Calculated properties

Crystal, System, Method, Remark, Forward activation barrier from the adsorbed reactant [eV]
reaction Ru(EtCp)(dmpd)* → Ru(CH3C(CH)CHC(CH2)CH3)(EtCp)* + H* on Ru(0001), "dmpd: 2,4-dimethylpentadienyl", optB88-vdW//rev-vdW-DF2, "the same calculation in rev-vdW-DF2 missed its lab check; an adsorbed state has a lower form, perhaps behind a barrier", 0.55
reaction MoCp(CO)2(NO)* → MoCp(CO)(NO)* + CO* on Mo(110) precovered with 11.4 H per nm², cell cross-section 1.75 nm^2, RPBE//rev-vdW-DF2, "an adsorbed state may be short-lived; the barrier may be too high, as the path starts above the reactants' lowest state", 1.24